Simulation summary

With DFT-r2SCAN, we obtain for rhombohedral Cu₁₅O₈ (space group R-3m, #166) a volume of 13.0 Å³/atom.
With DFT-HSE06, we obtain for Rb2GdScO4 (space group P2/m) a volume of 16.2 Å³/atom.
Calculations on TlMo2O5 (space group C2/m) with DFT-r2SCAN yield a volume of 13.4 Å³/atom.
With DFT-r2SCAN, we obtain for Cd2TeSe (space group R3m) a volume of 32.0 Å³/atom.